DFT results

- tetragonal Sr2Mg4InGe3 (P-4m2, tetragonal), neutral Ge on the Mg site (site 2 of 3), 30-site supercell, all Δμ = 0 relative to the elemental phases: PET-OMAD-S (machine-learned potential) energy of formation 0.96 eV
- monoclinic SrH2PbO2Br2 (Cm, monoclinic), (010) surface, 6.0 Å thin film: r2SCAN meta-GGA γ_surf 0.49 J m-2
- monoclinic Au3Ag7 (C2/m, monoclinic), (110) surface, 7.8 Å thin film: MACE-MPA-0 (machine-learned potential) γ_surf 0.85 J m-2
- MgZr2, thin film exposing the (10-11) face, ~14 Å thick: HSE06 hybrid DFT near-Fermi-level density of states (DOS, window half-width ≈ 0.2 eV) 0.632 states/eV per atom
- orthorhombic MgCoCrS4 (Imma, orthorhombic), Bi-for-S substitution (next to 2 Co, 1 Cr and 1 Mg), substituted fraction x = 1/16: PBEsol+DMFT largest lasting magnetic moment of any d shell in the paramagnetic regime 3.421 Bohr magnetons, max. d-shell μ_inst 3.611 Bohr magnetons
- monoclinic Pb4Sn3Se2Te5 (Cm, monoclinic), Sb-for-Pb substitution (site 4 of 4), substituted fraction x = 1/12: r²SCAN+rVV10 energy of substitution 1.57 eV
- tetragonal Ta2Co3Ni3Al4 (I4/mmm, tetragonal): MACE-MPA-0 (machine-learned potential) polycrystalline shear modulus in the Voigt-Reuss-Hill approximation 79.58 GPa, Young's modulus E in the Hill approximation 208.5 GPa, maximum phonon frequency at Γ (simulation cell) 350.2 cm^-1, energy of mixing ΔE_mix (reference states: TaCo3Al2 and TaNi3Al2, both in space group P4/mmm) 11.25 meV/atom, Poisson's ratio (Voigt–Reuss–Hill average) 0.310, longitudinal sound velocity v_l (polycrystalline) 5.664 km/s
- triclinic CrAu8Ag2 (P-1, triclinic), (010) surface, 9.8 Å thin film: DFT (PBEsol) (remark: not the ground state) work function 4.98 eV
- Co2Ni3Al2 (C2/m), (001) surface, 11.2 Å film: r2SCAN meta-GGA computed electronic band gap 0.00 eV
- triclinic BeAg2SiTe3Se (P1, triclinic): HSE06 hybrid DFT median energy of optical transitions 5.244 eV, energy of mixing ΔE_mix (reference states: BeAg2SiTe4 and BeAg2SiSe4, both in space group I-4) 9.800 meV/atom
- trigonal SrRh2O6 (P-31m, trigonal): optB88-vdW near-Fermi-level density of states (DOS, window half-width ≈ 0.4 eV) 0.757 states/eV per atom, spin polarisation of the electronic states near the Fermi level 0.89 %, maximum atom-resolved spin moment 0.230 Bohr magnetons
- hexagonal Ta4GaC3 (P6_3/mmc, hexagonal), N-for-C substitution (site 1 of 2), 16.7% N substitution: TM near-Fermi-level density of states (DOS, window half-width ≈ 0.4 eV) 0.316 states/eV per atom